## VIrRh2 in P4/mmm, neutral C interstitial, 32-atom cell
PBEsol results
density of states within about 0.4 eV of the Fermi level: 0.708 states/eV per atom

## RuPb₈ in P6̄2m
vdW-DF2 results
density of states within about 0.4 eV of the Fermi level: 0.679 states/eV per atom

## WPt₁₂Al₃ in P4/mmm, lead atom occupying an aluminum lattice site (site 1 of 2), 1 out of 6
TM results
density of states within about 0.4 eV of the Fermi level: 0.503 states/eV per atom

## Sr8ZnAg in Cmmm
WC results
density of states within about 0.4 eV of the Fermi level: 0.904 states/eV per atom
highest zone-centre vibration of the computed cell: 129.0 cm⁻¹
energy of mixing from Sr4Zn and Sr4Ag in the I4/mmm structure: 2.023 meV/atom

## Sc2Rh4Zn2B in I4/mmm
PBEsol results
density of states within about 0.4 eV of the Fermi level: 0.358 states/eV per atom

## Bi3Se4 in R-3m, S substituting for Se (6-fold site), 1 in 16
GAM results
density of states within about 0.4 eV of the Fermi level: 0.372 states/eV per atom

## MoRu₃Al₂ in P4/mmm, germanium atom occupying an aluminum lattice site, 1 out of 8
r²SCAN results
density of states within about 0.4 eV of the Fermi level: 0.541 states/eV per atom

## ordered Ta₁.₅Nb₁.₅In in I4mm
r²SCAN results
density of states within about 0.4 eV of the Fermi level: 0.587 states/eV per atom
shear modulus (Hill average): 70.69 GPa
Young's modulus (Hill average): 184.7 GPa
energy of mixing from Ta3In and Nb3In in the P4/mmm structure: -8.627 meV/atom
Poisson's ratio (Hill average): 0.306
longitudinal speed of sound in a polycrystal: 4.668 km/s

## In₉Sn₂Bi in P4/mmm, neutral indium-on-tin antisite, 24-atom supercell
PBEsol results
density of states within about 0.4 eV of the Fermi level: 0.496 states/eV per atom

## YbRh₂ in Fd3̄m
HSEsol results
density of states within about 0.4 eV of the Fermi level: 1.388 states/eV per atom
spin polarisation near the Fermi level: -13.93 %
largest spin moment on one atom: 0.099 μB

## TaVRh6 in P4/mmm
HSE06 results
density of states within about 0.4 eV of the Fermi level: 0.389 states/eV per atom

## CoCu2Al8 in C2/m
HSE06 results
density of states within about 0.4 eV of the Fermi level: 0.244 states/eV per atom